Compound & Symmetry & System & Theory & Remark & Result \\
\hline
β-Ga2O3 & C2/m & As on O's site, charge +2, spin 1/2, on the O site with 3 Ga at a mean 1.91 Å, about C1 symmetry, nucleus: O with 3 Ga at 1.86 to 1.96 Å, 2.66 Å from the atom with the most spin & PBEsol on HSE06 geometries & this charge is never the stable one & isotropic ¹⁷O hyperfine coupling a -35.7 MHz; axial ¹⁷O hyperfine coupling b (A∥ = a + 2b) -12.5 MHz; quadrupole coupling eQVzz/h of ¹⁷O 4.23 MHz; net spin on the atom (in its Voronoi cell) 0.085 electrons \\
bare monoclinic HfO2(001) substrate & - & ordered monolayer of the sulfonic acid C4H10O3S (R-SO3H → RSO3* + H*, R = butyl, H* on a surface anion) & BEEF-vdW on rev-vdW-DF2 geometries & this kind of calculation missed its lab check; at one density or more, includes a rearrangement of the surface & packing density with the lowest energy per molecule (out of 2.53 and 3.79) 2.53 molecules/nm² \\
single Ag adatom on a pseudomorphic Ag overlayer one atomic layer thick on W(110) & - & - & r²SCAN+rVV10 & the clean slab's structure differs between functionals; the added element's arrangement is assumed & distance to the nearest Ag atom (at the easiest hop's saddle) 2.65 Å; height above the clean surface's outermost atom (at the easiest hop's saddle) 2.15 Å; Bader charge (at the easiest hop's saddle) 0.00 e; magnitude of its Hirshfeld spin moment (at the easiest hop's saddle) 0.00 μB \\
Ni2Si & Pnma, orthorhombic & V_Ni-V_Si divacancy & PBEsol + transition-state theory with r²SCAN vibrations & the same calculation in r2SCAN missed its lab check on diffusion in compounds; a lower path may exist & log10 of the defect's own diffusion coefficient in cm²/s at 300 °C (along a) -10.8 \\
Ca/Si co-substituted AlN in the layered hexagonal phase, kept flat, with cation-site fractions of 8.33% and 8.33%, respectively & - & Al40Ca4Si4N48 SQS supercell, one configuration, coherent with wurtzite (0001) at 0% biaxial strain & HSE06 on r²SCAN+rVV10 geometries & not checked against measurements & highest filled level relative to the wurtzite film's (aligned at the anions) 0.79 eV; lowest empty level relative to the wurtzite film's (aligned at the anions) 0.66 eV \\
(10-14) facet of NiCl2 & - & reaction Ni* + pyridine(g) → Ni(py)* (py = pyridine) at a top Ni atom (originally bonded to 5 Cl), 1.44 nm² surface cell & rev-vdW-DF2//r²SCAN+rVV10 & not checked against measurements & reaction energy of the ligand's uptake -1.30 eV \\
gaseous GaF3(NCMe) & - & name: (acetonitrile)trifluorogallium & binary-encounter-Bethe (BEB) theory on Hartree-Fock orbitals with an ωB97M-V threshold & not checked against measurements; its ionization threshold is unsure & total electron-impact ionization cross section at 15 eV 0.226 Å²; total electron-impact ionization cross section at 20 eV 1.69 Å²; total electron-impact ionization cross section at 30 eV 5.07 Å²; total electron-impact ionization cross section at 50 eV 8.73 Å²; total electron-impact ionization cross section at 70 eV 10.2 Å²; total electron-impact ionization cross section at 100 eV 10.8 Å² \\
RuSi(110) (CsCl type, Ru/Si-terminated): cyclo[C(CH2CH3)(SiH3)CHCHCHCH]* → cyclo[C(CH2CH3)(SiH2)CHCHCHCH]* + H* & - & - & rev-vdW-DF2 & not checked against measurements & reaction energy (each species adsorbed separately) -0.04 eV \\
a free-standing (011) film of 8 cation layers cut from polar orthorhombic (Pca21) ZrO2 & - & polar axis c, 1×2 cell, with 3 × (OH⁻ added on the positive face and H⁺ added on the negative face) per 76 Å² cell & r²SCAN+rVV10 & not checked against measurements; it may have no barrier to the lower form; only metastable & effective coordination number in cation layer 7 (counted from the polarization's positive face) 6.5; effective coordination number in cation layer 8 (counted from the polarization's positive face) 5.3 \\
AlHCl on Ni(111) & - & - & RPBE//rev-vdW-DF2 & the same calculation in rev-vdW-DF2 missed its lab check; some starts fell apart, so it may be short-lived & formation energy (against Al(s) and HCl(g)) -1.54 eV \\
gas-phase dissociation ZrCp(NMe2) → Zr(NMe2) + Cp & - & - & ωB97M-V//ωB97X-D3(BJ) & not checked against measurements; a ground state's spin is unsure & bond dissociation energy at 0 K 4.37 eV \\
amorphous In-Ga-Zn oxide (In:Ga:Zn = 2:1:1) & - & O atom (neighbours Ga at 1.87 Å (which has 5 O), Ga at 1.89 Å (4 O), In at 2.12 Å (5 O)), defect-free, quenched sample 2, 1 eV broadening, energy scale calibrated to ZnO's measured peak & LAK with a full core hole on r²SCAN geometries & not checked against measurements; a learned potential made the glass & peak cross-section of the O K-edge absorption (the only peak) 1.34 Mb \\